Crystal; Space group; Case; Method; Remark; Surface energy γ [J m⁻²]
BiSnIn2; P4mm, No. 99; (101)-oriented surface; RPBE; perhaps lowered by a distortion; 0.19